## SnRbCsI4Br2 (No. 119)
PET-OMAD-S (machine-learned potential) results
remark: doubtful: the cell and its end members may not have kept one structure
energy of mixing from CsRbSnI6 and CsRbSnBr6 in the F-43m structure: 6.773 meV/atom

## CdHgSTe (R3m), (11-20) surface, 6.5 Å film
HSE06 results
ionization potential: 5.84 eV

## zinc-blende AlAs (F-43m), (110) surface, 12.2 Å film
PBE results
electron affinity: 4.29 eV
lab value: AlAs (F-43m): electron affinity 3.5 eV (approximate value)

## YInN2 (I41/amd), (001) surface, 4.7 Å film
rVV10 results
remark: doubtful: it includes the strain energy of another functional's geometry
surface energy: 1.11 J/m2